Crystal & Case & Method & Remark & Result \\
\hline
gaseous Ni(MeCp)2 & name: bis(methylcyclopentadienyl)nickel & G0W0@ωB97X-D3(BJ)//ωB97X-D3(BJ) & not checked against measurements & ionization energy of occupied level 25, counted from the highest, degenerate levels grouped 17.5 eV; ionization energy of occupied level 26, counted from the highest, degenerate levels grouped 17.8 eV; ionization energy of occupied level 27, counted from the highest, degenerate levels grouped 21.2 eV; ionization energy of occupied level 28, counted from the highest, degenerate levels grouped 22.2 eV; ionization energy of occupied level 29, counted from the highest, degenerate levels grouped 23.7 eV; ionization energy of occupied level 30, counted from the highest, degenerate levels grouped 26.8 eV \\
gaseous RhI4 & name: rhodium tetraiodide & G0W0@ωB97X-D3(BJ)//ωB97X-D3(BJ) & not checked against measurements & ionization energy of occupied level 25, counted from the highest, degenerate levels grouped 21.7 eV \\
gaseous CoFCl(tmeda) & name: chlorofluoro(tetramethylethylenediamine)cobalt & G0W0@ωB97X-D3(BJ)//ωB97X-D3(BJ) & not checked against measurements & ionization energy of occupied level 25, counted from the highest, degenerate levels grouped 13.6 eV; ionization energy of occupied level 26, counted from the highest, degenerate levels grouped 13.8 eV; ionization energy of occupied level 27, counted from the highest, degenerate levels grouped 13.9 eV; ionization energy of occupied level 28, counted from the highest, degenerate levels grouped 13.9 eV; ionization energy of occupied level 29, counted from the highest, degenerate levels grouped 14.3 eV; ionization energy of occupied level 30, counted from the highest, degenerate levels grouped 14.3 eV \\
gaseous MoOCl(OtBu) & name: (tert-butoxo)chlorooxomolybdenum & G0W0@ωB97X-D3(BJ)//ωB97X-D3(BJ) & not checked against measurements & ionization energy of occupied level 25, counted from the highest, degenerate levels grouped 23.0 eV; ionization energy of occupied level 26, counted from the highest, degenerate levels grouped 24.0 eV; ionization energy of occupied level 27, counted from the highest, degenerate levels grouped 25.3 eV; ionization energy of occupied level 28, counted from the highest, degenerate levels grouped 28.0 eV; ionization energy of occupied level 29, counted from the highest, degenerate levels grouped 30.8 eV \\
gaseous Ga(NEt2)2 & name: bis(diethylamido)gallium & G0W0@ωB97X-D3(BJ)//ωB97X-D3(BJ) & not checked against measurements & ionization energy of occupied level 25, counted from the highest, degenerate levels grouped 24.2 eV; ionization energy of occupied level 26, counted from the highest, degenerate levels grouped 24.2 eV; ionization energy of occupied level 27, counted from the highest, degenerate levels grouped 24.3 eV; ionization energy of occupied level 28, counted from the highest, degenerate levels grouped 24.3 eV; ionization energy of occupied level 29, counted from the highest, degenerate levels grouped 25.1 eV; ionization energy of occupied level 30, counted from the highest, degenerate levels grouped 25.2 eV \\
gaseous MoCl4(NEtMe) & name: tetrachloro(ethylmethylamido)molybdenum & G0W0@ωB97X-D3(BJ)//ωB97X-D3(BJ) & not checked against measurements & ionization energy of occupied level 25, counted from the highest, degenerate levels grouped 25.3 eV; ionization energy of occupied level 26, counted from the highest, degenerate levels grouped 29.2 eV \\